{"compound": "trigonal Lu2ZrN3", "space_group": "P-3m1, trigonal", "method": "HSE12", "calculated energy band gap [eV]": 0.00}
{"compound": "In3AlN2SbP", "space_group": "Cm", "method": "DFT-LDA", "electronic density of states near the Fermi level (within about 0.2 eV) [states/eV per atom]": 0.122}
{"compound": "cubic CaPdTe", "space_group": "F-43m, cubic", "method": "MS1", "V/N [A^3/atom]": 24.4}
{"compound": "Mo2RuNi", "space_group": "I4/mmm", "method": "PET-OMat-S (machine-learned potential)", "G_Hill [GPa]": 113.9, "E_Hill [GPa]": 297.4, "elastic tensor component C11 [GPa]": 331.4, "elastic tensor component C12 [GPa]": 235.9, "elastic tensor component C13 [GPa]": 190.8, "elastic tensor component C33 [GPa]": 391.7}
{"compound": "rhombohedral Zn6HgSe3Te4", "space_group": "R3m, rhombohedral", "method": "Stillinger-Weber (force field)", "G_Hill [GPa]": 25.10, "E_Hill [GPa]": 66.80, "elastic tensor component C11 [GPa]": 107.8, "elastic tensor component C12 [GPa]": 52.53, "elastic tensor component C13 [GPa]": 43.85, "elastic tensor component C33 [GPa]": 97.09}
{"compound": "tetragonal Ta2Ni4Al3Ga3", "space_group": "I4/mmm, tetragonal", "system": "keeping the V2Ni4Al3Ga3 lattice", "method": "DFT (PBEsol)", "remark": "without LO-TO splitting", "highest phonon wavenumber at q = 0 (without LO–TO splitting) [cm⁻¹]": 364}
{"compound": "trigonal Cs3NaMoWO8", "space_group": "P3m1, trigonal", "method": "MGGAC", "remark": "doubtful", "hole effective mass (harmonic mean over directions) [m_e]": 4.929}
{"compound": "orthorhombic Ga3AlPBi3", "space_group": "Amm2, orthorhombic", "method": "DFT (PBEsol)", "formation enthalpy [eV/atom]": 0.04}
{"compound": "tetragonal Ba2ZnTe2F2", "space_group": "P-4m2, tetragonal", "method": "DFT (r2SCAN)", "remark": "without LO-TO splitting", "highest phonon wavenumber at q = 0 (without LO–TO splitting) [cm⁻¹]": 259}
{"compound": "Rh3Si", "space_group": "I4/mcm", "method": "MS-PBEl", "remark": "doubtful: it includes the strain energy of another functional's geometry", "formation enthalpy [eV/atom]": -0.52}
{"compound": "monoclinic Zn2GeSiSb2As2", "space_group": "C2, monoclinic", "method": "PBE0", "E_mix (ref. Zn2GeSiAs4 and Zn2GeSiSb4, both I-4) [meV/atom]": 32.93}
{"compound": "rhombohedral Cd4Mg3Se2Te5", "space_group": "R3m, rhombohedral", "system": "keeping the Hg4Mg3Se2Te5 lattice", "method": "r2SCAN+SOC", "calculated energy band gap [eV]": 0.86}
{"compound": "NaLiAg2Sr2S4", "space_group": "Cm", "method": "DFT (PBEsol)", "low-frequency dielectric constant": 11.5}
{"compound": "BaPbPtO3", "space_group": "C2/m", "method": "DFT (PBEsol)", "bulk modulus B0 [GPa]": 90}
{"compound": "tetragonal PbGeSe2", "space_group": "P4/nmm, tetragonal", "method": "r2SCAN+rVV10", "calculated smallest direct gap [eV]": 0.422}
{"compound": "WMoS4", "space_group": "P-6m2", "system": "-3% uniaxial strain along [11-20], other dimensions held", "method": "GFN1-xTB (tight binding)", "remark": "doubtful: it relaxed to a cell whose proportions differ from the given one's by over 8%", "lowest ω_opt(Γ) (< 0 if imaginary) [cm⁻¹]": 23.45}
{"compound": "orthorhombic Tl2H2I3Br", "space_group": "Fmm2, orthorhombic", "system": "-0.5% isotropic strain within the (001) plane", "method": "DFT (r2SCAN)", "calculated energy band gap [eV]": 2.31}
{"compound": "orthorhombic Hf4PtZn", "space_group": "Cmmm, orthorhombic", "method": "DFT (PBEsol)", "bulk modulus B0 [GPa]": 144}
{"compound": "tetragonal CaRhCoP2", "space_group": "I-4m2, tetragonal", "method": "DFT-LDA", "electronic density of states near the Fermi level (within about 0.2 eV) [states/eV per atom]": 0.747, "spin polarisation in the vicinity of the Fermi level [%]": 3.50, "largest local spin magnetic moment μ_spin [μB]": 0.477}
{"compound": "hexagonal ScAgGa", "space_group": "P-6m2, hexagonal", "system": "uniaxial [1-100] strain of +1.5%", "method": "DFT (PBEsol)", "V/N [A^3/atom]": 18.0}
{"compound": "monoclinic LaYTa2O8", "space_group": "P2, monoclinic", "method": "hybrid DFT (HSE06)", "calculated energy band gap [eV]": 5.57}
{"compound": "ZnCd2SSe2", "space_group": "P3m1", "method": "DFT (PBEsol)", "formation enthalpy [eV/atom]": -0.47}
{"compound": "hexagonal SrLiAs", "space_group": "P-6m2, hexagonal", "method": "DFT (PBEsol)", "Debye temperature from elastic constants [K]": 309.4}
{"compound": "monoclinic Ca2HfSnO6", "space_group": "C2/m, monoclinic", "system": "keeping the Sr2HfSnO6 lattice", "method": "DFT (PBEsol)", "remark": "without LO-TO splitting", "highest phonon wavenumber at q = 0 (without LO–TO splitting) [cm⁻¹]": 709}
{"compound": "rhombohedral AuPbAs", "space_group": "R3m, rhombohedral", "method": "MS2", "V/N [A^3/atom]": 31.5}
{"compound": "orthorhombic SrPbSn2O6", "space_group": "Imm2, orthorhombic", "method": "SevenNet-0+D3(BJ) (machine-learned potential)", "remark": "without LO-TO splitting", "highest phonon wavenumber at q = 0 (without LO–TO splitting) [cm⁻¹]": 720}
{"compound": "Nb4Co", "space_group": "I4/m", "system": "on the lattice of Nb4Rh", "method": "SOGGA11", "electronic density of states near the Fermi level (within about 0.2 eV) [states/eV per atom]": 0.965}
{"compound": "orthorhombic TiRh2Si", "space_group": "Fmmm, orthorhombic", "method": "HISS", "electronic density of states near the Fermi level (within about 0.4 eV) [states/eV per atom]": 0.129}
{"compound": "ZnPt2In", "space_group": "Cmcm", "method": "HISS", "electronic density of states near the Fermi level (within about 0.2 eV) [states/eV per atom]": 0.185}
{"compound": "hexagonal Ga2S3", "system": "+2% isotropic strain within the (0001) plane", "method": "evGW@r2SCAN", "calculated smallest direct gap [eV]": 3.774, "expt.": "unstrained Ga2S3 (α, monoclinic, Cc): optical gap = 3.44 eV"}
{"compound": "Sr2ScPO6", "space_group": "Fm-3m", "method": "MACE-MPA-0 (machine-learned potential)", "formation enthalpy [eV/atom]": -2.99}
{"compound": "trigonal BaIrPdO6", "space_group": "P312, trigonal", "system": "-2.4% isotropic strain within the (0001) plane", "method": "DFT (r2SCAN)", "remark": "without LO-TO splitting", "highest phonon wavenumber at q = 0 (without LO–TO splitting) [cm⁻¹]": 704}